Relaxed structures from a DFT study of W on Si's site near the interface of Si4O5N2 on Si(001)

They can include metastable forms and reference structures, such as a clean host or a free molecule. Learned potentials proposed many of the starting structures, and made any amorphous part.

A periodic cell (H6N22O54Si153W, charge -4), relaxed in r2SCAN:
236
Lattice="11.5491 0 0 0 11.5491 0 -0.5436 -0.5228 28.8671" pbc="T T T"
O 10.592 4.488 0.005
O 10.923 7.331 0.183
O 0.406 11.181 0.325
O 3.311 11.305 0.308
Si 2.04 3.658 0.534
Si 10.332 11.439 0.509
O 5.16 6.046 0.605
Si 4.951 11.269 0.631
Si 9.27 3.914 0.722
Si 4.578 7.554 0.665
Si 5.108 3.318 0.811
Si 9.486 7.463 1.028
Si 2.277 7.611 1.039
Si 1.853 11.359 1.125
Si 9.556 1.797 1.821
O 5.573 8.103 1.831
Si 1.793 5.544 2.041
Si 9.554 9.604 1.974
Si 5.464 1.492 2.115
Si 1.807 1.899 2.135
Si 5.431 5.242 2.058
Si 9.289 5.584 2.34
Si 5.547 9.687 2.303
Si 1.847 9.447 2.412
Si 7.565 1.739 3.248
Si 11.361 1.867 3.393
Si 11.383 5.585 3.433
Si 7.624 9.668 3.411
Si 3.618 5.605 3.525
Si 7.307 5.665 3.488
Si 11.347 9.464 3.522
Si 3.642 1.736 3.576
Si 3.711 9.575 3.768
Si 7.469 3.666 4.739
Si 11.37 -0.086 4.784
Si 7.574 -0.037 4.824
Si 11.366 3.713 4.846
Si 11.354 7.512 4.83
Si 7.474 7.652 4.766
Si 3.682 3.692 4.888
Si 3.716 7.529 4.916
Si 3.643 -0.068 5.041
Si 5.651 -0.103 6.229
Si 9.477 -0.092 6.192
Si 1.736 3.692 6.224
Si 5.618 3.682 6.212
Si 9.401 3.715 6.152
Si 1.736 7.548 6.202
Si 5.635 7.594 6.244
Si 9.406 7.55 6.157
Si 1.673 -0.108 6.256
Si 9.42 5.636 7.539
Si 1.716 9.486 7.549
Si 9.449 9.498 7.519
Si 1.723 1.793 7.607
Si 5.617 1.784 7.599
Si 9.451 1.809 7.563
Si 1.741 5.63 7.572
Si 5.639 5.63 7.556
Si 5.616 9.519 7.585
Si 3.673 1.758 8.927
Si 7.536 1.768 8.941
Si 3.69 5.636 8.919
Si 7.532 5.636 8.948
Si 11.354 5.635 8.928
Si 3.649 9.507 8.898
Si 7.548 9.512 8.923
Si 11.36 9.5 8.915
Si 11.36 1.787 8.954
Si 3.66 -0.157 10.305
Si -0.173 -0.146 10.321
Si 7.536 -0.149 10.33
Si -0.168 3.701 10.299
Si 3.685 3.68 10.266
Si 7.526 3.688 10.276
Si -0.168 7.591 10.273
Si 3.662 7.591 10.263
Si 7.537 7.59 10.276
Si 9.44 3.646 11.618
Si 1.775 3.657 11.637
Si 5.603 3.687 11.622
Si 1.752 7.56 11.649
Si 9.467 7.616 11.622
Si 5.59 7.661 11.601
Si 1.763 -0.164 11.698
Si 5.574 -0.162 11.667
Si 9.463 -0.147 11.695
Si 9.489 5.62 12.835
Si 5.552 5.694 12.841
Si 5.571 1.762 13.013
Si 1.761 5.591 12.959
Si 1.757 1.758 13.071
Si 9.45 1.765 13.066
Si 1.809 9.46 13.073
Si 5.623 9.517 13.11
Si 9.452 9.497 13.086
Si 7.524 5.771 14.048
Si -0.204 5.441 14.248
Si 3.706 5.67 14.305
Si 7.485 1.726 14.39
Si 3.695 1.814 14.44
Si -0.142 9.418 14.405
Si -0.179 1.713 14.451
Si 3.713 9.454 14.522
Si 7.559 9.618 14.531
Si 7.332 3.858 15.296
Si -0.12 7.359 15.527
Si 7.528 7.537 15.595
Si 3.629 3.802 15.748
Si -0.191 -0.238 15.812
Si 3.753 -0.106 15.808
Si -0.248 3.621 15.835
Si 3.739 7.468 15.868
Si 7.643 -0.031 16.051
Si 9.082 3.851 16.742
Si 5.634 4.445 16.803
Si 9.491 7.083 16.76
Si 1.694 6.849 16.895
Si 5.784 6.784 16.941
Si 1.757 0.189 17
H 1.728 1.684 17.047
Si 1.714 4.374 17.043
Si 5.602 -0.056 17.295
N 9.29 5.422 17.412
Si 9.686 -0.043 17.481
O 8.326 2.76 17.802
O 1.394 7.815 18.211
O 5.391 10.103 18.222
N 5.668 1.328 18.431
O 6.048 3.942 18.361
N 9.784 7.621 18.413
O 1.993 3.704 18.542
O 6.289 6.973 18.511
O 9.482 10.228 18.478
O 10.243 1.082 18.586
Si 6.914 2.592 18.604
Si 9.709 5.995 18.938
Si 1.858 -0.067 19.32
Si 9.4 8.919 19.415
O 11.135 5.426 19.465
N 3.571 -0.125 19.614
O 3.44 8.645 19.571
Si 4.447 9.924 19.551
Si 1.827 8.349 19.656
Si 4.551 1.301 19.78
Si 7.148 7.048 19.881
N 1.062 1.47 19.952
Si 1.931 3.026 20.013
N 7.814 8.651 20.02
N 1.194 9.966 19.981
Si 10.889 1.286 20.071
O 7.405 2.308 20.116
N 8.494 5.911 20.12
N 3.495 2.508 20.56
O 1.37 7.087 20.667
O 7.575 -0.313 20.811
Si 0.452 5.687 20.819
O 10.393 8.995 20.751
O 5.428 9.692 20.82
O 10.149 2.462 20.915
H 6.158 6.821 20.935
O 10.677 -0.037 20.981
O 1.331 4.276 20.966
Si 7.034 9.73 21.073
Si 7.049 1.171 21.233
Si -0.048 10.134 21.155
N 5.37 1.129 21.338
Si 9.024 5.64 21.727
N 10.755 5.862 22.027
H 2.891 0.508 22.07
Si 3.88 1.588 22.059
O 8.621 4.146 22.206
Si 9.246 2.661 22.273
O 7.982 1.645 22.464
O 8.109 6.699 22.542
O 7.343 9.27 22.609
O 0.698 10.178 22.598
Si 7.259 7.814 23.33
O 5.669 7.437 23.367
O 3.966 2.012 23.628
O 10.156 2.457 23.569
Si 10.964 6.157 23.725
H 1.033 4.548 23.865
O 10.807 7.741 24.07
Si 1.067 10.785 24.087
O 0.009 0.409 24.323
N 0.856 5.449 24.297
O 3.268 8.1 24.33
O 2.541 -0.106 24.357
H 7.104 4.374 24.356
O 9.633 5.528 24.431
Si 4.745 7.526 24.698
Si 3.613 1.003 24.905
Si 10.639 1.615 24.867
N 7.863 7.75 24.926
N 0.908 9.444 25.124
N 7.128 4.959 25.179
Si 8.412 6.08 25.345
O 4.955 0.237 25.391
O 4.645 6.049 25.382
Si 10.931 8.72 25.374
Si 2.226 8.462 25.549
O 9.824 9.892 25.455
O 9.379 0.919 25.648
O -0.056 2.651 25.738
N 5.415 8.643 25.82
Si 1.324 5.503 25.979
Si 7.1 8.853 26.038
N 7.319 10.582 26.009
O 3.088 1.918 26.116
Si 5.756 5.149 26.187
O 1.85 7.034 26.184
O 2.539 4.462 26.259
Si 8.965 11.021 26.269
O 2.985 9.357 26.649
Si 5.96 -0.077 26.656
O 10.911 7.86 26.725
N 5.115 3.681 26.797
Si 3.399 3.292 26.976
N 8.907 6.144 26.957
N 0.056 5.2 27.056
Si 4.481 9.103 27.18
O 6.472 1.314 27.304
O 6.331 6.04 27.426
Si 10.521 6.432 27.466
O 7.487 8.385 27.545
W -0.252 3.111 27.638
N 5.117 10.545 27.877
O 9.192 10.903 27.863
Si 6.094 2.775 27.963
Si 7.671 6.8 27.96
O 10.848 1.522 28.136
O 4.404 7.882 28.213
O 7.519 3.403 28.442
H 1.226 7.362 28.549
N 3.112 3.028 28.667

A periodic cell (H6N22O54Si153W, charge -3, net moment 1 μB), relaxed in r2SCAN:
236
Lattice="11.5491 0 0 0 11.5491 0 -0.5436 -0.5228 28.8671" pbc="T T T"
O 10.622 4.471 0.012
O 10.927 7.328 0.186
O 0.408 11.189 0.32
O 3.31 11.318 0.304
Si 10.332 11.435 0.509
Si 2.077 3.677 0.56
O 5.137 6.047 0.597
Si 4.952 11.27 0.623
Si 9.281 3.909 0.733
Si 4.572 7.563 0.654
Si 5.142 3.318 0.801
Si 9.486 7.471 1.024
Si 2.273 7.633 1.027
Si 1.854 11.363 1.119
Si 9.56 1.793 1.825
O 5.563 8.099 1.831
Si 5.429 5.254 2.05
Si 1.782 5.573 2.04
Si 9.553 9.608 1.973
Si 5.465 1.492 2.112
Si 1.804 1.9 2.14
Si 9.289 5.594 2.335
Si 5.545 9.686 2.293
Si 1.841 9.458 2.412
Si 7.568 1.743 3.25
Si 11.361 1.873 3.398
Si 11.377 5.594 3.437
Si 7.62 9.672 3.403
Si 3.619 5.6 3.525
Si 7.307 5.66 3.482
Si 11.343 9.472 3.522
Si 3.649 1.752 3.578
Si 3.709 9.583 3.76
Si 7.467 3.667 4.743
Si 11.367 -0.081 4.785
Si 7.568 -0.037 4.821
Si 11.348 7.522 4.832
Si 7.464 7.654 4.755
Si 3.678 3.699 4.901
Si 11.367 3.72 4.851
Si 3.699 7.538 4.906
Si 3.635 -0.061 5.035
Si 5.643 -0.097 6.223
Si 9.472 -0.087 6.187
Si 1.732 3.698 6.232
Si 5.619 3.686 6.219
Si 9.4 3.716 6.155
Si 9.397 7.55 6.152
Si 1.728 7.554 6.203
Si 5.622 7.588 6.232
Si 1.669 -0.102 6.255
Si 9.416 5.639 7.538
Si 1.709 9.492 7.547
Si 9.438 9.501 7.509
Si 1.718 1.796 7.609
Si 5.612 1.786 7.599
Si 9.447 1.81 7.564
Si 1.738 5.638 7.576
Si 5.633 5.634 7.558
Si 5.601 9.519 7.571
Si 3.668 1.761 8.927
Si 7.531 1.77 8.94
Si 3.687 5.641 8.926
Si 7.528 5.636 8.947
Si 11.35 5.636 8.928
Si 3.64 9.508 8.896
Si 7.535 9.509 8.912
Si 11.35 9.499 8.909
Si 11.356 1.788 8.954
Si 3.653 -0.156 10.302
Si -0.181 -0.147 10.318
Si 7.523 -0.149 10.326
Si -0.171 3.701 10.299
Si 3.68 3.683 10.268
Si 7.521 3.688 10.275
Si -0.175 7.594 10.272
Si 3.657 7.597 10.269
Si 7.53 7.592 10.275
Si 9.436 3.644 11.615
Si 1.77 3.655 11.639
Si 5.599 3.686 11.624
Si 9.461 7.612 11.621
Si 5.588 7.66 11.607
Si 1.755 -0.166 11.693
Si 5.565 -0.16 11.665
Si 9.454 -0.151 11.688
Si 1.745 7.56 11.652
Si 9.484 5.617 12.834
Si 5.546 5.691 12.843
Si 5.566 1.76 13.012
Si 1.757 5.588 12.959
Si 1.751 1.755 13.068
Si 9.444 1.761 13.061
Si 1.803 9.46 13.073
Si 5.619 9.522 13.112
Si 9.447 9.494 13.079
Si 7.521 5.765 14.047
Si -0.211 5.433 14.247
Si 3.702 5.668 14.306
Si -0.184 1.704 14.446
Si 7.481 1.72 14.388
Si 3.688 1.808 14.438
Si -0.149 9.412 14.402
Si 3.71 9.45 14.525
Si 7.558 9.613 14.528
Si 7.33 3.852 15.295
Si -0.123 7.354 15.526
Si 7.529 7.533 15.597
Si 3.624 3.798 15.745
Si -0.189 -0.243 15.811
Si 3.75 -0.109 15.81
Si -0.254 3.61 15.833
Si 3.74 7.465 15.871
Si 7.635 -0.031 16.055
Si 9.078 3.841 16.745
Si 5.631 4.437 16.805
Si 9.49 7.068 16.765
Si 1.694 6.845 16.9
Si 5.784 6.779 16.948
Si 1.755 0.181 17.003
H 1.723 1.677 17.044
Si 1.71 4.362 17.048
Si 5.597 -0.061 17.3
N 9.291 5.411 17.415
Si 9.686 -0.055 17.481
O 8.32 2.748 17.798
O 1.389 7.805 18.214
O 5.387 10.095 18.219
N 5.664 1.321 18.434
O 6.047 3.936 18.359
N 9.784 7.612 18.413
O 1.992 3.695 18.544
O 6.287 6.964 18.515
O 9.482 10.216 18.473
O 10.24 1.075 18.578
Si 6.911 2.584 18.607
Si 9.71 5.986 18.942
Si 1.857 -0.075 19.324
Si 9.4 8.91 19.416
O 11.138 5.42 19.466
N 3.57 -0.132 19.616
O 3.439 8.637 19.566
Si 4.445 9.916 19.551
Si 1.827 8.341 19.659
Si 4.55 1.294 19.786
N 1.059 1.462 19.95
Si 7.148 7.041 19.886
Si 1.93 3.018 20.016
N 7.814 8.645 20.02
N 1.194 9.958 19.984
Si 10.886 1.278 20.066
O 7.403 2.306 20.118
N 8.496 5.906 20.124
N 3.494 2.502 20.563
O 1.372 7.079 20.669
O 7.573 -0.317 20.807
Si 0.456 5.68 20.82
O 10.394 8.987 20.752
O 5.427 9.685 20.819
O 10.148 2.456 20.91
H 6.159 6.814 20.94
O 10.672 -0.044 20.974
O 1.332 4.268 20.968
Si 7.034 9.726 21.071
Si 7.05 1.166 21.236
Si -0.05 10.129 21.156
N 5.37 1.125 21.344
Si 9.028 5.634 21.73
N 10.76 5.856 22.03
H 2.892 0.506 22.078
Si 3.881 1.587 22.064
O 8.624 4.142 22.21
Si 9.248 2.656 22.269
O 7.987 1.639 22.465
O 8.116 6.693 22.548
O 7.345 9.267 22.607
O 0.696 10.184 22.6
Si 7.264 7.812 23.328
O 5.675 7.43 23.369
O 3.962 2.019 23.633
O 10.163 2.457 23.566
Si 10.972 6.155 23.726
H 1.055 4.554 23.863
O 10.814 7.739 24.073
Si 1.073 10.787 24.087
O 0.02 0.415 24.334
H 7.106 4.388 24.35
N 0.865 5.447 24.304
O 3.27 8.096 24.332
O 2.546 -0.103 24.366
O 9.646 5.526 24.439
Si 4.749 7.526 24.696
Si 3.615 1.009 24.908
Si 10.641 1.616 24.863
N 7.871 7.753 24.924
N 0.914 9.445 25.124
N 7.137 4.964 25.179
Si 8.42 6.086 25.342
O 4.961 0.25 25.394
O 4.646 6.049 25.388
Si 10.936 8.725 25.371
Si 2.231 8.463 25.55
O 9.831 9.898 25.455
O 9.385 0.928 25.653
O -0.061 2.658 25.744
N 5.421 8.646 25.815
Si 1.33 5.508 25.983
Si 7.107 8.857 26.032
N 7.326 10.585 26.005
O 3.094 1.925 26.128
Si 5.768 5.158 26.185
O 1.856 7.035 26.193
O 2.529 4.453 26.299
Si 8.97 11.025 26.267
O 2.99 9.36 26.649
Si 5.969 -0.072 26.651
O 10.915 7.87 26.727
N 5.136 3.683 26.795
Si 3.43 3.296 26.979
N 8.911 6.148 26.958
N 0.054 5.205 27.059
Si 4.488 9.109 27.173
O 6.494 1.315 27.3
O 6.336 6.041 27.433
Si 10.521 6.446 27.465
O 7.491 8.392 27.542
W -0.254 3.133 27.632
N 5.122 10.552 27.873
O 9.196 10.917 27.863
Si 6.123 2.776 27.952
Si 7.674 6.809 27.957
O 10.879 1.537 28.136
O 4.414 7.889 28.209
O 7.548 3.405 28.438
H 1.213 7.374 28.54
N 3.137 3.028 28.674

A periodic cell (H6N22O54Si153W, charge +2), relaxed in r2SCAN:
236
Lattice="11.5491 0 0 0 11.5491 0 -0.5436 -0.5228 28.8671" pbc="T T T"
O 10.932 7.315 0.163
O 0.377 11.275 0.341
Si 2.11 3.889 0.376
O 3.259 11.283 0.362
Si 10.287 11.369 0.539
O 5.186 6.045 0.571
Si 4.593 7.549 0.636
Si 4.912 11.259 0.638
Si 9.23 3.732 0.73
Si 5.12 3.331 0.758
O 1.534 2.528 1.03
Si 9.469 7.43 1.009
Si 2.298 7.559 1.022
Si 1.816 11.188 1.185
O 5.572 8.089 1.816
Si 9.484 1.682 1.918
Si 5.468 5.242 2.017
Si 9.526 9.543 2.001
Si 5.391 1.503 2.097
Si 1.804 5.556 2.072
Si 9.373 5.51 2.257
Si 5.523 9.669 2.299
Si 1.671 1.58 2.39
Si 1.799 9.305 2.433
Si 7.478 1.698 3.295
Si 7.371 5.585 3.431
Si 7.588 9.634 3.422
Si 11.397 5.514 3.451
Si 3.673 5.56 3.522
Si 3.632 1.747 3.632
Si 11.234 1.759 3.557
Si 11.31 9.4 3.55
Si 3.683 9.546 3.756
Si 7.476 7.589 4.728
Si 7.464 3.633 4.757
Si 11.331 7.453 4.85
Si 3.67 3.69 4.933
Si 11.344 3.672 4.903
Si 3.686 7.505 4.903
Si 11.301 11.358 4.879
Si 7.527 11.46 4.852
Si 3.601 11.446 5.046
Si 5.615 3.659 6.236
Si 9.379 3.684 6.192
Si 1.72 7.506 6.208
Si 5.625 7.53 6.212
Si 9.378 7.499 6.163
Si 5.606 11.407 6.243
Si 9.409 11.401 6.248
Si 1.723 3.668 6.26
Si 1.645 11.407 6.283
Si 9.403 9.44 7.547
Si 1.707 1.763 7.629
Si 5.6 1.752 7.608
Si 9.431 1.773 7.593
Si 1.722 5.609 7.603
Si 5.623 5.607 7.577
Si 9.389 5.607 7.571
Si 1.692 9.449 7.558
Si 5.586 9.462 7.57
Si 3.66 1.736 8.937
Si 3.676 5.616 8.936
Si 11.332 5.617 8.944
Si 3.628 9.472 8.893
Si 7.504 9.463 8.935
Si 11.334 9.467 8.916
Si 7.513 1.742 8.956
Si 11.346 1.763 8.971
Si 7.508 5.613 8.973
Si -0.187 -0.176 10.319
Si 3.646 -0.183 10.294
Si 7.506 -0.176 10.328
Si -0.188 3.682 10.304
Si 3.669 3.662 10.273
Si 7.504 3.664 10.286
Si -0.19 7.573 10.285
Si 3.642 7.578 10.273
Si 7.505 7.563 10.302
Si 1.758 3.646 11.644
Si 9.423 3.63 11.621
Si 5.585 3.67 11.636
Si 5.564 7.647 11.628
Si 9.447 7.599 11.638
Si 1.751 -0.182 11.694
Si 5.553 -0.173 11.671
Si 9.443 -0.168 11.685
Si 1.731 7.551 11.669
Si 9.468 5.603 12.84
Si 5.524 5.679 12.85
Si 5.559 1.749 13.019
Si 1.748 5.577 12.964
Si 1.742 1.745 13.062
Si 9.436 1.748 13.054
Si 1.796 9.457 13.088
Si 5.608 9.516 13.118
Si 9.441 9.488 13.08
Si 7.505 5.767 14.043
Si -0.223 5.429 14.243
Si 3.689 5.659 14.311
Si -0.189 1.701 14.439
Si 7.479 1.717 14.383
Si 3.674 1.805 14.438
Si -0.16 9.421 14.407
Si 3.709 9.456 14.532
Si 7.552 9.623 14.52
Si 7.323 3.852 15.284
Si -0.125 7.357 15.514
Si 7.521 7.545 15.585
Si 3.617 3.796 15.749
Si -0.178 -0.232 15.817
Si 3.751 -0.102 15.816
Si -0.26 3.608 15.825
Si 3.737 7.466 15.862
Si 7.636 -0.014 16.058
Si 9.074 3.855 16.738
Si 5.629 4.443 16.807
Si 9.486 7.078 16.757
Si 1.69 6.865 16.904
Si 1.764 0.202 17.008
H 1.739 1.701 17.001
Si 5.776 6.798 16.95
Si 1.707 4.366 17.054
Si 5.603 -0.038 17.31
N 9.285 5.424 17.399
Si 9.696 -0.023 17.493
O 8.323 2.755 17.771
O 1.392 7.833 18.202
O 5.389 10.116 18.21
N 5.68 1.349 18.427
O 6.063 3.959 18.352
N 9.774 7.632 18.392
O 1.982 3.72 18.546
O 6.271 6.986 18.51
O 9.487 10.239 18.458
O 10.246 1.121 18.571
Si 6.926 2.606 18.608
Si 9.701 6.008 18.931
Si 1.869 -0.039 19.333
O 11.132 5.44 19.445
Si 9.397 8.933 19.401
Si 4.45 9.946 19.55
N 3.582 -0.096 19.61
Si 1.834 8.377 19.648
O 3.443 8.669 19.552
Si 4.564 1.328 19.779
Si 7.135 7.077 19.879
N 1.068 1.493 19.954
Si 1.939 3.047 20.023
N 7.811 8.674 20.006
N 1.198 9.992 19.976
Si 10.894 1.319 20.066
O 7.441 2.34 20.114
N 8.485 5.938 20.113
N 3.509 2.541 20.554
O 1.373 7.112 20.652
O 10.395 9.008 20.733
O 7.593 -0.28 20.798
Si 0.463 5.716 20.786
O 5.435 9.723 20.816
O 10.651 -0.015 20.946
H 6.161 6.851 20.948
O 10.192 2.495 20.952
O 1.336 4.308 20.969
Si 7.041 9.768 21.054
Si -0.064 10.165 21.122
Si 7.079 1.203 21.233
N 5.397 1.173 21.334
Si 9.027 5.672 21.708
N 10.762 5.912 22.003
H 2.922 0.557 22.079
Si 3.911 1.638 22.05
O 8.643 4.19 22.23
Si 9.265 2.706 22.283
O 8.024 1.669 22.47
O 8.148 6.721 22.58
O 7.364 9.312 22.595
O 0.661 10.258 22.584
Si 7.278 7.864 23.307
O 5.692 7.472 23.368
O 4.001 2.068 23.627
O 10.15 2.562 23.642
H 1.299 4.842 23.656
Si 10.974 6.247 23.669
Si 1.069 10.869 24.039
O 10.802 7.819 24.065
N 0.902 5.567 24.242
O 2.538 -0.038 24.332
H 7.132 4.449 24.292
O 3.279 8.162 24.315
O 0.014 0.492 24.361
O 9.723 5.584 24.482
Si 4.752 7.569 24.674
Si 3.624 1.05 24.871
Si 10.559 1.616 24.864
N 7.883 7.804 24.92
N 7.163 5.009 25.134
N 0.916 9.538 25.095
Si 8.432 6.146 25.291
Si 10.934 8.844 25.318
O 4.932 0.269 25.419
O 4.626 6.074 25.355
O 9.814 9.993 25.435
Si 2.253 8.596 25.512
O 9.316 0.986 25.685
Si 1.451 5.67 25.847
N 5.418 8.655 25.832
O -0.153 2.551 25.958
Si 7.099 8.876 26.038
N 7.303 10.602 26.045
O 3.072 1.981 26.082
Si 5.782 5.195 26.119
O 1.894 7.161 26.202
O 2.442 4.471 26.287
Si 8.928 11.067 26.279
O 3 9.464 26.633
Si 5.938 -0.057 26.666
N 5.149 3.717 26.731
O 10.917 8.042 26.728
Si 3.461 3.337 26.901
N 8.918 6.191 26.932
N 0.076 5.424 26.956
Si 4.478 9.138 27.174
O 6.487 1.332 27.297
W -0.2 3.649 27.427
O 6.335 6.051 27.397
Si 10.461 6.667 27.419
O 7.499 8.406 27.554
Si 6.096 2.792 27.908
Si 7.652 6.819 27.941
N 5.105 10.569 27.905
O 9.23 11.039 27.875
O 4.358 7.905 28.197
O 7.512 3.404 28.464
H 1.207 7.257 28.538
N 3.143 3.126 28.594
O 10.056 3.313 28.605

A periodic cell (H6N22O54Si153W, charge +3, net moment 1 μB), relaxed in r2SCAN:
236
Lattice="11.5491 0 0 0 11.5491 0 -0.5436 -0.5228 28.8671" pbc="T T T"
O 10.905 7.341 0.18
O 0.397 11.368 0.345
O 3.309 11.332 0.354
Si 10.301 11.439 0.505
O 5.148 6.019 0.601
Si 4.577 7.536 0.644
Si 4.957 11.261 0.629
Si 2.253 3.445 0.739
Si 5.223 3.291 0.829
Si 9.202 3.874 0.768
Si 9.452 7.47 1.016
Si 2.274 7.555 1.011
Si 1.853 11.328 1.143
O 5.563 8.078 1.827
Si 9.551 1.777 1.883
Si 1.767 5.487 2.02
Si 9.532 9.599 1.982
Si 5.455 5.246 2.054
Si 5.499 1.465 2.152
Si 1.863 1.765 2.339
Si 9.311 5.594 2.338
Si 5.528 9.658 2.302
Si 1.807 9.381 2.387
Si 7.573 1.72 3.311
Si 11.387 5.55 3.449
Si 7.6 9.664 3.418
Si 11.354 1.854 3.461
Si 3.621 5.536 3.511
Si 7.326 5.638 3.493
Si 11.327 9.457 3.521
Si 3.738 1.699 3.684
Si 3.675 9.544 3.747
Si 7.484 3.659 4.772
Si 11.35 7.499 4.83
Si 7.469 7.639 4.758
Si 11.361 11.432 4.82
Si 7.574 -0.069 4.861
Si 3.695 3.678 4.945
Si 11.369 3.706 4.897
Si 3.684 7.492 4.889
Si 3.652 11.409 5.088
Si 9.471 -0.112 6.221
Si 5.634 3.67 6.246
Si 9.405 3.7 6.189
Si 1.726 7.533 6.202
Si 9.397 7.534 6.152
Si 5.612 7.56 6.217
Si 1.742 3.68 6.258
Si 1.669 11.429 6.278
Si 5.657 11.412 6.262
Si 9.441 9.472 7.53
Si 1.721 1.778 7.633
Si 5.614 1.765 7.618
Si 9.45 1.792 7.589
Si 1.74 5.626 7.593
Si 5.636 5.626 7.574
Si 9.416 5.631 7.555
Si 1.711 9.466 7.56
Si 5.605 9.475 7.591
Si 3.671 1.75 8.942
Si 3.69 5.634 8.929
Si 11.349 5.633 8.934
Si 3.643 9.495 8.901
Si 7.535 9.481 8.926
Si 11.351 9.483 8.915
Si 7.531 1.752 8.953
Si 11.358 1.775 8.969
Si 7.529 5.631 8.956
Si -0.174 -0.164 10.315
Si 3.655 -0.166 10.304
Si 7.521 -0.163 10.323
Si -0.175 3.696 10.294
Si 3.676 3.681 10.268
Si 7.518 3.682 10.273
Si -0.172 7.582 10.277
Si 3.658 7.589 10.269
Si 7.529 7.575 10.287
Si 9.433 3.639 11.612
Si 1.764 3.658 11.642
Si 5.597 3.683 11.627
Si 9.461 7.606 11.63
Si 5.586 7.657 11.619
Si 1.754 -0.171 11.698
Si 5.569 -0.164 11.67
Si 9.454 -0.16 11.677
Si 1.744 7.562 11.662
Si 9.48 5.609 12.828
Si 5.528 5.687 12.843
Si 5.563 1.763 13.011
Si 9.444 1.754 13.041
Si 1.755 5.59 12.956
Si 1.745 1.755 13.057
Si 1.806 9.46 13.081
Si 5.614 9.52 13.11
Si 9.447 9.493 13.067
Si 7.518 5.77 14.044
Si -0.22 5.431 14.245
Si 3.69 5.671 14.312
Si -0.191 1.702 14.439
Si 7.487 1.719 14.38
Si 3.675 1.809 14.434
Si -0.158 9.416 14.397
Si 3.714 9.46 14.528
Si 7.558 9.623 14.513
Si 7.317 3.852 15.276
Si -0.121 7.357 15.511
Si 7.522 7.547 15.579
Si 3.611 3.8 15.737
Si -0.179 -0.243 15.797
Si 3.741 -0.102 15.81
Si -0.259 3.608 15.819
Si 3.737 7.476 15.866
Si 7.622 -0.018 16.047
Si 9.063 3.85 16.752
Si 5.62 4.446 16.8
Si 9.486 7.073 16.768
Si 1.685 6.87 16.916
Si 1.751 0.191 17.009
H 1.719 1.689 16.99
Si 5.778 6.801 16.952
Si 1.706 4.366 17.062
Si 5.583 -0.044 17.316
N 9.287 5.418 17.401
Si 9.686 -0.05 17.472
O 8.301 2.751 17.771
O 1.367 7.828 18.209
O 5.369 10.105 18.201
O 6.045 3.955 18.337
N 5.649 1.343 18.422
N 9.769 7.629 18.395
O 9.46 10.223 18.441
O 10.248 1.101 18.52
O 1.983 3.71 18.54
O 6.28 6.969 18.504
Si 6.897 2.596 18.606
Si 9.699 6.005 18.944
Si 1.849 -0.052 19.339
Si 9.379 8.928 19.408
O 11.129 5.441 19.453
O 3.419 8.656 19.539
Si 4.429 9.931 19.546
N 3.561 -0.111 19.601
Si 1.812 8.367 19.663
Si 4.535 1.315 19.788
N 1.048 1.485 19.933
Si 7.13 7.061 19.888
Si 10.873 1.312 20.025
Si 1.924 3.037 20.023
N 7.795 8.661 20.006
N 1.179 9.985 19.988
O 7.396 2.321 20.108
N 8.485 5.932 20.119
N 3.487 2.526 20.56
O 1.356 7.103 20.663
O 10.374 9.014 20.737
O 7.559 -0.303 20.787
O 10.126 2.502 20.842
Si 0.451 5.703 20.808
O 5.411 9.697 20.808
O 10.63 -0.009 20.924
H 6.142 6.829 20.942
O 1.324 4.293 20.965
Si 7.015 9.745 21.06
Si -0.086 10.172 21.136
Si 7.037 1.175 21.226
N 5.36 1.144 21.339
Si 9.021 5.658 21.722
N 10.759 5.875 22.033
H 2.881 0.547 22.085
Si 3.879 1.621 22.067
Si 9.222 2.685 22.196
O 8.611 4.171 22.202
O 7.988 1.653 22.443
O 8.126 6.705 22.575
O 7.327 9.283 22.598
O 0.628 10.273 22.6
Si 7.252 7.834 23.316
O 5.669 7.429 23.381
O 10.165 2.473 23.488
O 3.967 2.055 23.642
H 1.306 4.779 23.732
Si 10.97 6.176 23.717
O 10.799 7.753 24.099
Si 1.061 10.848 24.07
H 7.077 4.418 24.338
N 0.887 5.491 24.317
O 3.256 8.119 24.335
O 2.532 -0.058 24.358
O 0.028 0.48 24.422
O 9.675 5.531 24.484
Si 4.731 7.53 24.691
Si 10.509 1.599 24.773
Si 3.598 1.05 24.903
N 7.862 7.774 24.925
N 0.904 9.5 25.102
N 7.126 4.974 25.182
Si 8.401 6.112 25.311
Si 10.923 8.801 25.332
O 4.922 0.285 25.44
O 4.601 6.045 25.39
O 9.806 9.961 25.42
Si 2.232 8.548 25.536
O 9.273 0.967 25.602
O -0.313 2.695 25.774
N 5.403 8.633 25.834
Si 1.411 5.615 25.947
Si 7.084 8.857 26.036
N 7.295 10.584 26.034
O 3.041 1.976 26.12
Si 5.745 5.17 26.171
O 1.864 7.125 26.236
Si 8.922 11.054 26.239
O 2.44 4.471 26.466
O 2.984 9.432 26.649
Si 5.945 -0.063 26.662
N 5.117 3.694 26.812
O 10.891 8.02 26.751
Si 3.43 3.29 27.014
N 0.012 5.38 26.98
N 8.885 6.176 26.951
Si 4.47 9.121 27.175
O 6.506 1.316 27.312
W -0.413 3.564 27.376
O 6.301 6.043 27.438
Si 10.442 6.632 27.435
O 7.479 8.403 27.558
O 9.255 -0.474 27.836
Si 6.121 2.775 27.929
N 5.119 10.552 27.9
Si 7.627 6.818 27.953
O 4.36 7.904 28.221
O 0.67 2.463 28.367
O 7.528 3.424 28.447
H 1.205 7.284 28.526
N 3.198 2.959 28.731
O 10.007 3.798 28.778
